Calculated properties

We ran r²SCAN on Ba5As3 (barium arsenide) (P63/mcm, #193) and found that its formation energy per atom is -1.27 eV per atom.
When Ti3Pt2Zn (P-3m1) is calculated with r²SCAN, the maximum local magnetic moment is 1.12 Bohr magnetons, the magnetisation μ_0M is 0.00 T, the modulus of the electron spin polarization P(E_F) is 0.00 % and the energy of the lowest non-ferromagnetic order relative to the ferromagnetic state is -23 meV per magnetic atom.
When Ti3SiO8 (P-43m, #215) is calculated with HSE06, the calculated smallest valence-to-conduction band separation at the same k-point is 3.86 eV.
We ran r2SCAN+rVV10 on tetradymite-type Hf2PTe2 (R-3m) and found that its second-highest principal plasma energy divided by the highest is 1, its solar-weighted absorptance of a planar surface is 57 %, its visible light transmittance of a film 10 nm thick is 39 %, its plasmonic figure of merit −ε′/ε″ at 633 nm is 0.00, its spectral reflectance at 633 nm is 32 % and its reflectivity difference ΔR between polarisations at λ = 633 nm is 17 points.
When InGaAsP (R3m) (temperature: 600, bands: hse06, carriers: holes, doping: 19) is calculated with strained cells' stresses (r2SCAN+rVV10), the longitudinal elastic constant c_l (input to AMSET) is 122 GPa.
When Pb3SnTe4 (lead tin telluride) (R-3m, #166) is calculated with r2SCAN+rVV10, the formation energy per atom is -0.43 eV per atom.
We ran r²SCAN on BaMg2O3 (barium magnesium oxide) (Cmc21, #36) and found that its formation energy per atom is -2.81 eV per atom.
When Ti3GeO8 (C222, #21) is calculated with r²SCAN, the atomic volume is 11.2 Å3/atom.
Measurements on BaGe2 (Pnma) find a band gap of 1.0 eV (orthorhombic). When BaSi2-type BaGe2 is calculated with HSE06, the calculated energy band gap is 0.93 eV.
When α-Al2O3 (R-3c) is calculated with r²SCAN, the max. principal κ_L (300 K, BTE, r2SCAN) is 38.19 W/m·K.
When SrRh5P2 (Immm) is calculated with r²SCAN, the volumetric mass density is 8.74 g/cm^3, the E_compound − E_competing phases is -6 meV atom⁻¹, the cohesive energy is 5.24 eV per atom and the density of states at the Fermi level is 0.42 per eV per atom.
When Ca2Rh3Sb (calcium rhodium antimonide) (R-3m, #166) is calculated with Meep, on r2SCAN, the contrast for dense lines and spaces on the mask is 95.7 % and the best focus (BF) difference between two pitches on the photomask is 8.6 nm.
We ran HSE06 on MgIn2Te4 (magnesium indium telluride) (I-4, #82) and found that its calculated energy band gap is 2.05 eV.
When AgCuHgSiS4 (Pc) is calculated with Meep, on r2SCAN+rVV10 with the gap of HSE06, the wire-grid extinction ratio (ER) at λ = 248 nm is 35.6 dB and the wire-grid polarizer transmittance at 248 nm is 39 %.
We ran r²SCAN on ZnGa2GeN4 (Pmn21, #31) and found that its net magnetic moment μ is 0.00 Bohr magnetons per atom.
In experiments on Ca3Al2Ge3O12 (Ia-3d), the optical gap is 6.0 eV (garnet, approximate, absorption edge near 210 nm, diffuse reflectance) and the density is 4.37 g/cm³ (garnet, powder, buoyancy in n-octane). When Ca3Al2Ge3O12 (Ia-3d) is calculated with r2SCANh, the calculated smallest valence-to-conduction band separation at the same k-point is 5.53 eV, the volumetric mass density is 4.39 g/cm^3 and the E_compound − E_competing phases is -53 meV atom⁻¹.